Calculated properties

formula; symmetry; method; remark; energy of mixing from PdAl and PdMg in the Pm-3m structure [meV/atom]
Pd2MgAl; P4/mmm; optB88-vdW; doubtful: it includes the strain energy of another functional's geometry; -26.25